{"compound": "monoclinic hafnium dioxide", "system": "F_O–Sc_Hf center, global-minimum configuration found for each charge state", "method": "DFT (r2SCAN)", "remark": "not checked against measurements", "V_rel (q = 0) [Å3]": 0.2, "strain derivative of the formation energy in charge state 0 under tensile biaxial strain in the (001) plane [meV/%]": 4, "formation energy change per unit tensile strain under [100] uniaxial stress, defect charge 0 [meV/%]": -10}
{"compound": "indium(III) phosphide", "system": "Au_In defect, global-minimum configuration found for each charge state", "method": "DD-r2SCAN", "relaxation volume at charge -1, Fermi level at the top of the valence band [Å3]": -8.3, "relaxation volume in charge state -1 with the Fermi level at the conduction band minimum [Å3]": -22.4, "min. slope of formation energy vs. (001) biaxial tensile strain across orientational variants of the defect, q = -1, E_F = VBM [meV/%]": -36, "largest (most positive) strain derivative of the formation energy among defect orientations, (001) biaxial tension, charge state -1, Fermi level at the valence band maximum [meV/%]": 69, "dE_f/dε for uniaxial stress ∥ [110] (ε > 0 in tension, q = -1, E_F = E_VBM, min. over orientations) [meV/%]": -18, "max. dE_f/dε over orientations (uniaxial stress ∥ [110], tensile ε > 0, q = -1, E_F = E_VBM) [meV/%]": 34}
{"compound": "HfZrO4", "space_group": "Pc", "system": "Y on Hf's site next to a vacancy of O, an ordered alloy, in its lowest form at each charge", "method": "DD-r2SCAN", "remark": "not checked against measurements", "relaxation volume at charge -1, Fermi level at the top of the valence band [Å3]": 5.3, "relaxation volume in charge state -1 with the Fermi level at the conduction band minimum [Å3]": 3.1, "biaxial strain coefficient of the formation energy ((001) plane, tensile strain positive) in charge state -1, Fermi energy at the valence-band maximum [meV/%]": -110, "formation energy strain slope, uniaxial tension ∥ [100], q = -1, E_F − E_VBM = 0 [meV/%]": -1}
{"compound": "carbon", "space_group": "Fd-3m", "system": "B_C–O_C center, global-minimum configuration found for each charge state", "method": "DFT (r2SCAN)", "V_rel (q = 0) [Å3]": 3.9, "lower bound over defect orientations of the formation energy change per unit tensile biaxial strain in the (001) plane, defect charge 0 [meV/%]": -210, "maximum dE_f/dε over defect orientations for biaxial tensile strain in the (001) plane, charge state 0 [meV/%]": -166, "strain derivative of the defect formation energy for uniaxial stress along [110] (tensile strain positive), charge state 0, minimum over defect orientations [meV/%]": -188, "highest slope of formation energy vs. tensile strain among defect orientations, uniaxial stress along [110], charge 0 [meV/%]": -20}
{"compound": "α-aluminium oxide", "space_group": "R-3c", "system": "Hf_Al–La_Al center, global-minimum configuration found for each charge state", "method": "DD-r2SCAN", "remark": "not checked against measurements", "V_rel (q = 0) [Å3]": 30.2}
{"compound": "elemental silicon", "system": "Sb_Si–V_Si center, global-minimum configuration found for each charge state", "method": "DFT (r2SCAN)", "remark": "the spin is unsure", "relaxation volume at charge -1, Fermi level at the top of the valence band [Å3]": -10.9, "relaxation volume in charge state -1 with the Fermi level at the conduction band minimum [Å3]": -8.1, "biaxial strain coefficient of the formation energy ((001) plane, tensile strain positive) in charge state -1, Fermi energy at the valence-band maximum [meV/%]": 84, "dE_f/dε for uniaxial stress ∥ [110] (ε > 0 in tension, q = -1, E_F = E_VBM, min. over orientations) [meV/%]": -41, "max. dE_f/dε over orientations (uniaxial stress ∥ [110], tensile ε > 0, q = -1, E_F = E_VBM) [meV/%]": 119}
{"compound": "rhombohedral perovskite lanthanum aluminum oxide", "system": "N_O–H_i center, global-minimum configuration found for each charge state", "method": "DFT (r2SCAN)", "remark": "rough, as the host's stress is far from linear; not checked against measurements", "V_rel (q = 0) [Å3]": 5.2, "strain derivative of the formation energy in charge state 0 under tensile biaxial strain in the (001) plane [meV/%]": -98, "strain derivative of the defect formation energy for uniaxial stress along [100] (tensile strain positive), charge state 0, minimum over defect orientations [meV/%]": -67, "highest slope of formation energy vs. tensile strain among defect orientations, uniaxial stress along [100], charge 0 [meV/%]": 38}
{"compound": "B1 titanium monocarbide", "system": "P_Ti defect", "method": "DFT (PBEsol)", "remark": "not checked against measurements", "trace of the relaxation volume tensor [Å3]": -2.8, "formation energy sensitivity to equibiaxial tensile strain in the (001) plane, ∂E_form/∂ε [meV/%]": 73, "slope of defect formation energy vs. axial tensile strain, uniaxial stress in the [100] direction [meV/%]": 30}
{"compound": "quartz-type germanium oxide", "system": "Hf_Ge–V_Ge center, global-minimum configuration found for each charge state", "method": "DD-r2SCAN", "remark": "not checked against measurements", "V_rel (q = 0) [Å3]": -19.9, "strain derivative of the formation energy in charge state 0 under tensile biaxial strain in the (001) plane [meV/%]": 143, "strain derivative of the defect formation energy for uniaxial stress along [100] (tensile strain positive), charge state 0, minimum over defect orientations [meV/%]": -18, "highest slope of formation energy vs. tensile strain among defect orientations, uniaxial stress along [100], charge 0 [meV/%]": 120}
{"compound": "tungsten mononitride", "space_group": "Pm-3m", "system": "B_i defect, energetically preferred site, B with 6 neighboring W", "method": "DFT (r2SCAN)", "remark": "rough, from a coarse k-mesh", "trace of the relaxation volume tensor [Å3]": 5.3}
{"compound": "zircon-type ZrSiO4", "system": "P_Si–P_Si center, global-minimum configuration found for each charge state", "method": "DFT (r2SCAN)", "remark": "not checked against measurements", "V_rel (q = 0) [Å3]": 3.1, "strain derivative of the formation energy in charge state 0 under tensile biaxial strain in the (001) plane [meV/%]": -24, "strain derivative of the defect formation energy for uniaxial stress along [100] (tensile strain positive), charge state 0, minimum over defect orientations [meV/%]": -16, "highest slope of formation energy vs. tensile strain among defect orientations, uniaxial stress along [100], charge 0 [meV/%]": -7}
{"compound": "cassiterite (stannic oxide)", "system": "Al_Sn–Al_Sn center, global-minimum configuration found for each charge state", "method": "hybrid DFT (HSE06)", "remark": "not checked against measurements", "V_rel (q = 0) [Å3]": -13.1}
{"compound": "4H-carborundum", "space_group": "P63mc", "system": "phosphorus on the carbon site neighboring vanadium on the silicon site, global-minimum configuration found for each charge state", "method": "hybrid DFT (HSE06)", "remark": "not checked against measurements", "V_rel (q = 0) [Å3]": 15.0, "strain derivative of the formation energy in charge state 0 under tensile biaxial strain in the (001) plane [meV/%]": -498, "formation energy change per unit tensile strain under [100] uniaxial stress, defect charge 0 [meV/%]": -197}
{"compound": "CaF2", "space_group": "Fm-3m", "system": "interstitial F next to interstitial F, in its lowest form at each charge", "method": "DD-r2SCAN", "remark": "the spin is unsure; not checked against measurements", "relaxation volume at charge +1, Fermi level at the top of the valence band [Å3]": 17.8, "relaxation volume in charge state +1 with the Fermi level at the conduction band minimum [Å3]": 29.2}
{"compound": "cubic BAs", "space_group": "F-43m", "system": "As on B's site next to As on B's site, in its lowest form at each charge", "method": "HSEsol", "remark": "not checked against measurements", "relaxation volume at charge +1, Fermi level at the top of the valence band [Å3]": 32.3, "relaxation volume in charge state +1 with the Fermi level at the conduction band minimum [Å3]": 31.3, "min. slope of formation energy vs. (001) biaxial tensile strain across orientational variants of the defect, q = +1, E_F = VBM [meV/%]": -515, "largest (most positive) strain derivative of the formation energy among defect orientations, (001) biaxial tension, charge state +1, Fermi level at the valence band maximum [meV/%]": -344, "dE_f/dε for uniaxial stress ∥ [110] (ε > 0 in tension, q = +1, E_F = E_VBM, min. over orientations) [meV/%]": -252, "max. dE_f/dε over orientations (uniaxial stress ∥ [110], tensile ε > 0, q = +1, E_F = E_VBM) [meV/%]": -111}
{"compound": "bixbyite indium sesquioxide", "system": "Hf_In–Mg_In center, global-minimum configuration found for each charge state", "method": "DD-r2SCAN", "remark": "not checked against measurements", "relaxation volume at charge +1, Fermi level at the top of the valence band [Å3]": -3.9, "relaxation volume in charge state +1 with the Fermi level at the conduction band minimum [Å3]": 1.8}